Simulation summary

With transition-state theory on r2SCAN+rVV10 (no better than guessing on published processes), we obtain for the initial uptake of Ge2H6 with no inhibitor on bare Si0.5Ge0.5(100), with buckled dimers (p(2×2)) versus amorphous SiO2 with 4.1 OH per nm² (precursor at 10 Pa) (remark: this method missed its lab check on sticking probabilities; first steps on ideal surfaces, not a film's selectivity; one patch of a glass that a learned potential made; the limits are for a further step that takes 1 s or no time; the slab has a lower form; this approach missed its lab check on selectivity; uptake on bare SiGe may be too low) a low end of the range for log10 of the rate of uptake on bare SiGe normalised to that on SiO2 at 500 °C of 8.8, a low end of the range for log10 of the rate of uptake on bare SiGe normalised to that on SiO2 at 600 °C of 6.7, an upper limit at 500 °C of the common logarithm of the rate of uptake on the bare SiGe surface normalised to that on SiO2 of 10.7 and an upper limit at 600 °C of the common logarithm of the rate of uptake on the bare SiGe surface normalised to that on SiO2 of 9.4.